Computed values

Crystal, Case, Theory, Remark, Result
gaseous YCl2(NH3), name: amminedichloroyttrium, ωB97M-V//ωB97X-D3(BJ), not checked against measurements, adiabatic electron affinity EA_ad 0.94 eV
gaseous NFCl, name: chlorofluoronitrogen, r2SCAN-D4//ωB97X-D3(BJ), not checked against measurements; a ground state's spin is unsure, adiabatic electron affinity (anion is a weakly bound complex of fragments) 1.65 eV; vertical detachment energy of the anion (weakly bound fragments) 3.58 eV